Formula	Space group	Theory	Result
Y$_{3}$Ag$_{2}$Zn$_{9}$	No. 71	r2SCAN meta-GGA	interband part of Im ε(ω) at a photon energy of 3 eV 8.8; interband part of Im ε(ω) at a photon energy of 5 eV 6.9
Au$_{5}$Bi$_{6}$	No. 12	r2SCAN+rVV10	interband part of Im ε(ω) at a photon energy of 3 eV 12; interband part of Im ε(ω) at a photon energy of 5 eV 5.1
Zr2Pd3Au3	R32	r2SCAN meta-GGA	interband part of Im ε(ω) at a photon energy of 3 eV 15; interband part of Im ε(ω) at a photon energy of 5 eV 12
GaSb4Te7	P-3m1	r2SCAN+rVV10	interband part of Im ε(ω) at a photon energy of 3 eV 17; interband part of Im ε(ω) at a photon energy of 5 eV 2.6
LaRhPdSnAs	No. 129	r2SCAN meta-GGA	interband part of Im ε(ω) at a photon energy of 0.5 eV 50; interband part of Im ε(ω) at a photon energy of 0.75 eV 34; interband part of Im ε(ω) at a photon energy of 1 eV 23; interband part of Im ε(ω) at a photon energy of 1.25 eV 21; interband part of Im ε(ω) at a photon energy of 1.5 eV 16; interband part of Im ε(ω) at a photon energy of 2 eV 11
Hf$_{3}$PdPt$_{2}$In$_{2}$Al	No. 38	r2SCAN meta-GGA	interband part of Im ε(ω) at a photon energy of 3 eV 13; interband part of Im ε(ω) at a photon energy of 5 eV 12
MgPd$_{3}$As	No. 12	r2SCAN meta-GGA	interband part of Im ε(ω) at a photon energy of 0.5 eV 68; interband part of Im ε(ω) at a photon energy of 0.75 eV 50; interband part of Im ε(ω) at a photon energy of 1 eV 37; interband part of Im ε(ω) at a photon energy of 1.25 eV 33; interband part of Im ε(ω) at a photon energy of 1.5 eV 30; interband part of Im ε(ω) at a photon energy of 2 eV 19
Ca$_{2}$PtZn$_{2}$	No. 15	r2SCAN meta-GGA	interband part of Im ε(ω) at a photon energy of 3 eV 6.4; interband part of Im ε(ω) at a photon energy of 5 eV 5.0
MgZn$_{10}$In	No. 47	r2SCAN meta-GGA	interband part of Im ε(ω) at a photon energy of 0.5 eV 172; interband part of Im ε(ω) at a photon energy of 0.75 eV 111; interband part of Im ε(ω) at a photon energy of 1 eV 73; interband part of Im ε(ω) at a photon energy of 1.25 eV 46; interband part of Im ε(ω) at a photon energy of 1.5 eV 30; interband part of Im ε(ω) at a photon energy of 2 eV 25
Sc2NiPtC	P4/mmm	r2SCAN meta-GGA	interband part of Im ε(ω) at a photon energy of 3 eV 7.8; interband part of Im ε(ω) at a photon energy of 5 eV 8.9
DyRuSi	No. 62	r2SCAN meta-GGA	interband part of Im ε(ω) at a photon energy of 3 eV 15; interband part of Im ε(ω) at a photon energy of 5 eV 9.1
V$_{3}$W$_{2}$Si$_{3}$	No. 72	r2SCAN meta-GGA	interband part of Im ε(ω) at a photon energy of 3 eV 19; interband part of Im ε(ω) at a photon energy of 5 eV 9.8
NbRhZn	No. 44	r2SCAN meta-GGA	interband part of Im ε(ω) at a photon energy of 3 eV 20; interband part of Im ε(ω) at a photon energy of 5 eV 11
YRh$_{2}$Si$_{2}$	No. 129	r2SCAN meta-GGA	interband part of Im ε(ω) at a photon energy of 3 eV 9.0; interband part of Im ε(ω) at a photon energy of 5 eV 7.4
NiRh4Zn2Ge	P4/mmm	r2SCAN meta-GGA	interband part of Im ε(ω) at a photon energy of 3 eV 15; interband part of Im ε(ω) at a photon energy of 5 eV 6.2
YScPt$_{2}$Ga$_{4}$	No. 38	r2SCAN meta-GGA	interband part of Im ε(ω) at a photon energy of 0.5 eV 37; interband part of Im ε(ω) at a photon energy of 0.75 eV 26; interband part of Im ε(ω) at a photon energy of 1 eV 23; interband part of Im ε(ω) at a photon energy of 1.25 eV 19; interband part of Im ε(ω) at a photon energy of 1.5 eV 27; interband part of Im ε(ω) at a photon energy of 2 eV 22
BaIn$_{4}$Ga	No. 63	r2SCAN meta-GGA	interband part of Im ε(ω) at a photon energy of 0.5 eV 144; interband part of Im ε(ω) at a photon energy of 0.75 eV 70; interband part of Im ε(ω) at a photon energy of 1 eV 45; interband part of Im ε(ω) at a photon energy of 1.25 eV 41; interband part of Im ε(ω) at a photon energy of 1.5 eV 31; interband part of Im ε(ω) at a photon energy of 2 eV 21
Mg$_{2}$NbPd$_{8}$	No. 12	r2SCAN meta-GGA	interband part of Im ε(ω) at a photon energy of 3 eV 15; interband part of Im ε(ω) at a photon energy of 5 eV 5.5
LaMg$_{2}$Zn$_{4}$	No. 139	r2SCAN meta-GGA	interband part of Im ε(ω) at a photon energy of 3 eV 11; interband part of Im ε(ω) at a photon energy of 5 eV 4.1
La$_{2}$IrAgGa	No. 11	r2SCAN meta-GGA	interband part of Im ε(ω) at a photon energy of 0.5 eV 78; interband part of Im ε(ω) at a photon energy of 0.75 eV 57; interband part of Im ε(ω) at a photon energy of 1 eV 38; interband part of Im ε(ω) at a photon energy of 1.25 eV 26; interband part of Im ε(ω) at a photon energy of 1.5 eV 22; interband part of Im ε(ω) at a photon energy of 2 eV 17
Y$_{2}$Zn$_{3}$Si	No. 25	r2SCAN meta-GGA	interband part of Im ε(ω) at a photon energy of 3 eV 7.7; interband part of Im ε(ω) at a photon energy of 5 eV 9.8
Ti$_{4}$SiP	No. 124	r2SCAN meta-GGA	interband part of Im ε(ω) at a photon energy of 3 eV 13; interband part of Im ε(ω) at a photon energy of 5 eV 9.3
ordered Mg$_{0.5}$Zn$_{2.5}$Ni$_{2}$	No. 123	r2SCAN meta-GGA	interband part of Im ε(ω) at a photon energy of 0.5 eV 62; interband part of Im ε(ω) at a photon energy of 0.75 eV 49; interband part of Im ε(ω) at a photon energy of 1 eV 36; interband part of Im ε(ω) at a photon energy of 1.25 eV 29; interband part of Im ε(ω) at a photon energy of 1.5 eV 20; interband part of Im ε(ω) at a photon energy of 2 eV 13
Hf2RhIr	Cmcm	r2SCAN meta-GGA	interband part of Im ε(ω) at a photon energy of 0.5 eV 40; interband part of Im ε(ω) at a photon energy of 0.75 eV 36; interband part of Im ε(ω) at a photon energy of 1 eV 37; interband part of Im ε(ω) at a photon energy of 1.25 eV 30; interband part of Im ε(ω) at a photon energy of 1.5 eV 26; interband part of Im ε(ω) at a photon energy of 2 eV 19
Pd$_{3}$CuAu$_{12}$	No. 123	r2SCAN meta-GGA	interband part of Im ε(ω) at a photon energy of 0.5 eV 24; interband part of Im ε(ω) at a photon energy of 0.75 eV 12; interband part of Im ε(ω) at a photon energy of 1 eV 11; interband part of Im ε(ω) at a photon energy of 1.25 eV 14; interband part of Im ε(ω) at a photon energy of 1.5 eV 14; interband part of Im ε(ω) at a photon energy of 2 eV 11
CaFeAl$_{3}$	No. 221	r2SCAN meta-GGA	interband part of Im ε(ω) at a photon energy of 0.5 eV 11; interband part of Im ε(ω) at a photon energy of 0.75 eV 7.8; interband part of Im ε(ω) at a photon energy of 1 eV 6.4; interband part of Im ε(ω) at a photon energy of 1.25 eV 5.6; interband part of Im ε(ω) at a photon energy of 1.5 eV 8.2; interband part of Im ε(ω) at a photon energy of 2 eV 14
Ti$_{4}$ZnSnN$_{2}$	No. 187	r2SCAN meta-GGA	interband part of Im ε(ω) at a photon energy of 0.5 eV 60; interband part of Im ε(ω) at a photon energy of 0.75 eV 40; interband part of Im ε(ω) at a photon energy of 1 eV 52; interband part of Im ε(ω) at a photon energy of 1.25 eV 34; interband part of Im ε(ω) at a photon energy of 1.5 eV 23; interband part of Im ε(ω) at a photon energy of 2 eV 20
MgNi2Sn4	R-3m	r2SCAN meta-GGA	interband part of Im ε(ω) at a photon energy of 0.5 eV 77; interband part of Im ε(ω) at a photon energy of 0.75 eV 41; interband part of Im ε(ω) at a photon energy of 1 eV 26; interband part of Im ε(ω) at a photon energy of 1.25 eV 24; interband part of Im ε(ω) at a photon energy of 1.5 eV 20; interband part of Im ε(ω) at a photon energy of 2 eV 25
shandite-type Rh$_{3}$In$_{2}$S$_{2}$	-	r2SCAN meta-GGA	interband part of Im ε(ω) at a photon energy of 0.5 eV 13; interband part of Im ε(ω) at a photon energy of 0.75 eV 10; interband part of Im ε(ω) at a photon energy of 1 eV 22; interband part of Im ε(ω) at a photon energy of 1.25 eV 26; interband part of Im ε(ω) at a photon energy of 1.5 eV 20; interband part of Im ε(ω) at a photon energy of 2 eV 16
Sc$_{4}$P$_{3}$	No. 166	r2SCAN meta-GGA	interband part of Im ε(ω) at a photon energy of 3 eV 11; interband part of Im ε(ω) at a photon energy of 5 eV 8.4
CaY$_{5}$Au$_{6}$	No. 65	r2SCAN meta-GGA	interband part of Im ε(ω) at a photon energy of 0.5 eV 73; interband part of Im ε(ω) at a photon energy of 0.75 eV 44; interband part of Im ε(ω) at a photon energy of 1 eV 20; interband part of Im ε(ω) at a photon energy of 1.25 eV 10; interband part of Im ε(ω) at a photon energy of 1.5 eV 6.1; interband part of Im ε(ω) at a photon energy of 2 eV 5.2
BaPd$_{2}$AgIn$_{4}$	No. 166	r2SCAN meta-GGA	interband part of Im ε(ω) at a photon energy of 3 eV 11; interband part of Im ε(ω) at a photon energy of 5 eV 5.0